When the reaction RuCp2 → C10H9Ru* + H* (by C-H scission; RuCp2 = bis(cyclopentadienyl)ruthenium) at a full inhibitor layer of butylphosphonic acid (bound by BuPO3H2 → PC4H10O3* + ½ H2; 5.7 per nm²), less one molecule per cell, on pristine Ru(0001) (1.57 nm² supercell) is calculated with r2SCAN+rVV10 (remark: not checked against measurements; the reference layer relaxed to a lower form), the reaction energy (from the separated reactants to the adsorbed products) is 1.19 eV.